Simulation summary

compound	case	method	remark	net number of Mo atoms deposited per unit area per cycle at 300 °C [atoms/nm²]
thermal Mo ALD on Mo(111) with [MoO2(acac)2] as precursor and NH3 as co-reactant	doses: 10 Pa for 2 s then 100 Pa for 10 s, with 5 s purges, acac: acetylacetonate	a mean-field microkinetic model on rev-vdW-DF2 (worse than guessing on published processes)	this model missed its lab check; the precursor already loosens a ligand as it lands; the model has no sink for the precursor's carbon, so any that stays limits growth; saturation is unsure, as dense layers rebuild the surface; no growth of Mo, with solid C favoured; that may be false, as this functional puts deposition too far uphill; not yet steady	0.00